Computed values

When zinc-blende GaN in F-43m (-1.6% uniaxial strain along [110]) is calculated with PBEsol, the frequency of the lowest Γ-point optical mode (negative values denote imaginary frequencies) is 537.9 1/cm, the average high-frequency dielectric constant is 5.934 and the mean long-wavelength refractive index is 2.436. In the lab, unstrained GaN (zinc blende, F-43m) shows an electronic permittivity of 5.35 (single crystal, 300 K). In the lab, unstrained GaN (β, cubic, F-43m) shows a refractive index of 2.349 (single crystal, at 500 nm, 298 K).

We ran PBEsol on CsV2S2O in P4/mmm and found that its magnetization M is 0.0 μB per atom.

We ran r2SCAN on rock-salt InP in #225 and found that its elastic tensor component C<sub>44</sub> is 33.59 GPa, its Poisson's ratio from the Hill-averaged bulk and shear moduli is 0.290, its v<sub>L</sub> (polycrystal) is 4.902 km s⁻¹, its polycrystalline shear wave velocity is 2.667 km s⁻¹ and its θ<sub>D</sub> from elastic constants is 322.4 K. Experimentally, InP (F-43m) has a longitudinal speed of sound of 4.99 km/s and a Debye temperature of 420 K. Experimentally, InP (zincblende, F-43m) has a Poisson's ratio of 0.37 (single crystal, 300 K, stress and strain within (111) plane, derived from measured elastic constants, ultrasound velocity) and a transverse speed of sound of 3.1 km/s (300 K).

When Mg<sub>2</sub>In<sub>4</sub>AlZnSn<sub>4</sub> in #23 ((010) biaxial strain, ε = -1.5%) is calculated with mBEEF, the N(E) within ~0.4 eV of E<sub>F</sub> is 0.360 states/eV per atom.

We ran r2SCAN on SrPb5Te6 in C2/m and found that its formation energy from the elements is -0.8 eV/atom.

We ran MACE-MPA-0 (machine-learned potential) on NiAgIr<sub>3</sub> in #8 and found that its Voigt–Reuss–Hill shear modulus is 91.84 GPa, its E<sub>Hill</sub> is 243.6 GPa, its Poisson's ratio from the Hill-averaged bulk and shear moduli is 0.326, its v<sub>L</sub> (polycrystal) is 4.559 km s⁻¹, its polycrystalline shear wave velocity is 2.315 km s⁻¹ and its θ<sub>D</sub> from elastic constants is 317.5 K.

When Hf2Si3C5 in I-4m2 is calculated with PBEsol, the formation energy from the elements is -0.1 eV/atom.

When Cu<sub>2</sub>CdSnS<sub>2</sub>Se<sub>2</sub> in #1 (P1 ordering, 50% unlike pairs) is calculated with r2SCAN, the formation energy from the elements is -0.5 eV/atom.